aqueous cleavage of the Ge-O bond of GeF₃-OSi(OH)₃ (a cluster model of a silicate of Ge) by acid hydrolysis with H₃O⁺, 3 added explicit waters, c(etchant) = 1 mol/L, along the associative path / ωB97M-V/SMD//B3LYP-D4 (remark: this method missed its lab check) / ΔG of the reactant complex vs. separated reactants (25 °C): 34.6 kJ mol⁻¹ / ΔG_TS1 referenced to the separate reactants (Ge–O bond making and H transfer, T = 25 °C): 35.8 kJ mol⁻¹ / free energy of intermediate 1 (adduct) at 25 °C with respect to the separated reactants: 9.7 kJ mol⁻¹ / Gibbs free energy of TS2 (Ge–O bond formation) relative to the separated reactants at 25 °C: 21.1 kJ mol⁻¹ / ΔG(IM2) relative to isolated reactants (adduct, T = 25 °C): -6.5 kJ mol⁻¹ / free energy of adduct intermediate IM3 with respect to the isolated reactants at 25 °C: -5.7 kJ mol⁻¹
the aqueous cleavage of the Ga-Sb bond of Ga(OH)2(H2O)-SbH2 (a cluster model of GaSb) by HBr, 3 further explicit waters, etchant at 1 mol/L, its parts already together, a path on which the metal first binds the new group / ωB97M-V/SMD//B3LYP-D4 (remark: this method missed its lab check; includes the metal's uptake of water; the metal may hold too few waters) / ΔG of the reactant complex vs. separated reactants (25 °C): -33.4 kJ mol⁻¹ / free energy of the Ga–Br bond-forming transition state TS1 relative to the isolated reactants at 25 °C: -15.3 kJ mol⁻¹ / Gibbs energy change at 25 °C from the separated reactants to the first intermediate (bond uncleaved, metal bearing a new group other than water): -47.9 kJ mol⁻¹ / relative Gibbs energy of TS2 (hydrogen transfer, 25 °C, separated reactants as zero): 59.2 kJ mol⁻¹ / G_rel of intermediate 2 after coordination of a new non-water ligand to the metal and before bond cleavage (25 °C, reference: separated reactants): 19.4 kJ mol⁻¹ / Gibbs free energy change from the isolated reactants to transition state 3 (gallium–antimony bond scission) at 25 °C: 27.3 kJ mol⁻¹